DFT results

rhombohedral YIn3Te4 [R-3m, #166], neutral In vacancy (site 2 of 2), periodic cell with 32 atoms; DFT (r2SCAN); mean radial shift ⟨Δr⟩ of the defect's first neighbours (negative if inward) 0.068 angstrom; maximum atomic displacement in the host lattice 0.150 angstrom